Simulation summary

Formula & Symmetry & Theory & Mass per unit volume [g/cm³] & Mean nearest-neighbor separation [Å] & a-axis length [Å] & Lattice parameter b [Å] & Lattice constant c [Å] & Interaxial angle β in the conventional cell [°] \\
\hline
AsMnSe3 & C2/m & rev-vdW-DF2 & 5.424 & 2.461 & 6.833 & 10.79 & 6.447 & 109.1 \\